First-principles data

Calculations on HfCl₄ on clean Ni(100) (adsorbed without dissociation, 1.04/nm²) with vdW-DF2 yield a shortest adsorbate–surface Hf–Ni distance of 2.38 Å.